DFT results

RPBE//rev-vdW-DF2 run on CH3 on Mo(321) in the presence of preadsorbed Cp (2.4 × 10¹⁴ cm⁻²), surface cell area 1.67 nm² (remark: the same calculation in rev-vdW-DF2 missed its lab check on clean surfaces; the layer has a lower arrangement that the search missed; the clean surface was searched harder than the layer; the clean surface's cell may differ in width) finished: shift in adsorption energy vs. the clean surface (positive if weaker) = 0.66 eV
harmonic transition-state theory on rev-vdW-DF2 run on the reaction Ir(acac)3* → Ir(CH3C(O)CC(CH3)O)(acac)2* + H* on Ir(111) precovered with 3.7 CH3 per nm², 1.61 nm² cell, acac: acetylacetonate (remark: this method missed its lab check on clean surfaces' barriers; any barrier to entering the layer is left out; may be too fast, as any rise to the separated fragments isn't counted) finished: log₁₀ of the reaction probability per gas-surface collision at 300 °C, without blocking by the layer = -0.1
rev-vdW-DF2//r2SCAN+rVV10 run on 5-fold site on the ScF3(100) surface, reaction Sc(OiPr)* + F* + iPrOH(g) → Sc(OiPr)2* + HF(g) at a top Sc atom (originally bonded to 5 F), 1.62 nm² surface cell (remark: not checked against measurements; a state may be metastable; includes a rearrangement of the surface) finished: reaction energy of ligand uptake = 0.53 eV
r²SCAN run on amorphous oxide with a metal composition of In:Ga:Zn = 2:1:1, O atom (bonded to 2 In and 1 Ga; 3.85 Å from the defect) at an O vacancy with one H 3.7 Å away (charge -1; as H on metal; the missing O was bonded to 1 In, 1 Ga and 1 Zn; the metals nearest to the vacant site are In at 2.2 Å, In at 2.6 Å, Ga at 3.3 Å, Zn at 3.6 Å and Ga at 3.8 Å) (remark: not checked against measurements; a learned potential made the glass; it may ionize in a larger cell; metals trap two of the electrons, and in HSE06 such forms are almost never as stable as charge +1; includes a lasting rearrangement of the glass; without the cell's charged background, about 0.2 eV higher per unit of positive charge; with the core hole its sign may differ) finished: O 1s binding energy shift without final-state effects, relative to the O average in the defect-free film = 0.00 eV, initial-state O 1s core-level shift (CLS) from the same atom's binding energy in the pristine structure = 0.18 eV
HSE run on beta-Ga2O3 (C2/m), Be on Ga's site next to Cl on O's site, in its lowest form at each charge (remark: the spin is unsure; not checked against measurements) finished: ε(+2/+1) − E_v = 0.34 eV, pressure coefficient of the (+2/+1) transition level relative to the valence band maximum = 1 meV/GPa, d[E_C − ε(+2/+1)]/dP = 46 meV/GPa
transition-state theory with Eckart tunneling on ωB97M-V//ωB97X-D3(BJ) run on the gas-phase protolysis RuF5 + HN(CH3)2 → Ru(N(CH3)2)F4 + HF (remark: this method missed its lab check on rates; in ωB97M-V at 300 °C it's limited by collisions, so only an upper bound; needs a change of spin, so may be far slower; overstated, as the saddle lies below the reactants) finished: common logarithm of the quartet-path rate coefficient (cm³ molec⁻¹ s⁻¹) in the high-pressure limit (HPL) at 100 °C = -9.4, common logarithm of the quartet-path rate coefficient (cm³ molec⁻¹ s⁻¹) in the high-pressure limit (HPL) at 200 °C = -9.4, common logarithm of the quartet-path rate coefficient (cm³ molec⁻¹ s⁻¹) in the high-pressure limit (HPL) at 300 °C = -9.3, common logarithm of the quartet-path rate coefficient (cm³ molec⁻¹ s⁻¹) in the high-pressure limit (HPL) at 400 °C = -9.3
transition-state theory on r2SCAN+rVV10 run on β-Si3N4(0001) surface with 6.0 OH groups and 6.0 NH groups per nm², etch step (*N)2(*NH)SiF + HF(g) → (*N)(*NH)SiF2 + *NH (HF breaking the Si-N back bond (to *N), with a neighbouring group of the surface as the proton's relay), 1.50 nm² surface cell (remark: this method missed its lab check on barriers; a higher saddle may lie on the way; a lower path may exist; the surface is metastable, as it has a lower form) finished: common logarithm of the rate in s⁻¹ per empty site for crossing the barrier from the gas at 1 Torr and 25 °C = -24.8, common logarithm of the rate in s⁻¹ per empty site for crossing the barrier from the gas at 1 Torr and 250 °C = -13.0, common logarithm of the rate in s⁻¹ per empty site for crossing the barrier from the gas at 1 Torr and 600 °C = -6.6, log base 10 of the per-second reaction rate constant of the adsorbed species at 25 °C = -24.6, log base 10 of the per-second reaction rate constant of the adsorbed species at 250 °C = -8.6, log base 10 of the per-second reaction rate constant of the adsorbed species at 600 °C = -0.1
PBE0-D3(BJ)//ωB97X-D3(BJ) run on the gas-phase dissociation Si(OMe)3(Me-amd) → Si(OMe)3 + Me-amd, Me-amd: N,N'-dimethylacetamidinato (remark: not checked against measurements) finished: bond dissociation energy at 0 K = 4.19 eV
GGA-PBEsol run on one Mn adatom at the A step of Hf(0001), the step with a square microfacet (remark: the same calculation in r2SCAN+rVV10 missed its lab check on metal adatoms; functionals disagree on its spin) finished: adsorption energy at the step foot, relative to the free atom (negative = bound) = -4.185 eV
LC-ωPBE-D3(BJ)/SMD//B3LYP-D4 with no outer waters run on aqueous conversion of [Zn(CH2N5)(OH)(H2O)3] (distorted trigonal bipyramidal, singlet, ligand bound by 1 ring N) to [Zn(CH2N5)(OH)(H2O)2] (tetrahedral, singlet, ligand bound by 1 ring N), balanced by liquid water; ligand, in any protonation state: 5-aminotetrazolate (remark: not checked against measurements) finished: standard Gibbs energy change (ΔG°, 25 °C) = -10.3 kJ mol⁻¹
r²SCAN run on VN (No. 187), vacancy-mediated migration of Mn, on the N sublattice, in a pair with one N vacancy (remark: not checked against measurements; a lower path may be missing; activation energies built on it missed their lab check) finished: migration energy in the (001) plane = 3.33 eV, upper bound on the 3D migration barrier = 4.11 eV, highest saddle-point energy for solute jumps, relative to the most stable solute–vacancy pair = 1.69 eV
r²SCAN run on Si (No. 227), interstitial La at the perfect screw dislocation, Burgers vector 1/2⟨110⟩, line along ⟨110⟩, core structure: glide set, reconstructed with a double period, one defect per 15.4 Å of line (remark: this method missed its lab check; the clean core has a lower form, which was corrected for) finished: segregation energy to the dislocation for charge state +1, sign chosen so that positive means attraction = 3.49 eV, segregation energy to the dislocation for charge state 0, sign chosen so that positive means attraction = 3.50 eV
r2SCAN+rVV10 run on TiN(111), with a full layer of NH in the places of the next N, reaction N-H* + Hf(NEtMe)4 → N-Hf(NEtMe)3* + HNEtMe (first ligand exchange), 0.93 nm² cell (remark: this method missed its lab check on barriers; crowded by its periodic images; includes a rearrangement after desorption) finished: overall energy barrier including desorption (largest rise from any state to a later one) = 1.13 eV
harmonic transition-state theory on RPBE//rev-vdW-DF2 run on SiH2Cl2* → SiH2Cl* + Cl* on CoSi2(111), Si-terminated, 3.6 CO nm⁻² precoverage, surface cell area 1.12 nm² (remark: the reactant is unbound in this method, so this means little) finished: log10 of the forward rate constant in s⁻¹ at 200 °C = 0.7, log10 of the forward rate constant in s⁻¹ at 300 °C = 2.6, log10 of the forward rate constant in s⁻¹ at 400 °C = 4.0
rev-vdW-DF2 run on reaction Ru(cyclo[CH2CHCHCHCHCH])(PhEt)* → Ru(PhEt)* + cyclo[CH2CHCHCHCHCH]* on Ru(10-11), PhEt: ethylbenzene (remark: the saddle is mainly another motion than the bond's breaking) finished: d(Ru–C) at the transition state for the bond being cleaved = 2.39 Å, TS imaginary mode frequency with a frozen slab (absolute value) = 89 cm-1, net adsorbate charge at the transition state from Bader analysis = -0.77 e, change in forward activation energy on including zero-point energy = -0.05 eV
HSE run on α-quartz SiO2 (No. 154), Zr_{Si}-F_{O} associate, charge 0, spin 1/2, about C1 symmetry, nucleus: O with 2 Si at 1.62 Å, 3.36 Å from the atom with the most spin (remark: this charge is never the stable one) finished: ¹⁷O A_iso = -104 MHz, anisotropic ¹⁷O hyperfine coupling constant b (A∥ = a + 2b) = -4.71 MHz, quadrupolar coupling constant χ of oxygen-17 = -5.64 MHz, asymmetry parameter of the electric-field-gradient (EFG) tensor = 0.15, N↑ − N↓ in the atom's Voronoi cell = 0.070 electrons, integrated s spin density inside the atomic PAW sphere = 0.011 electrons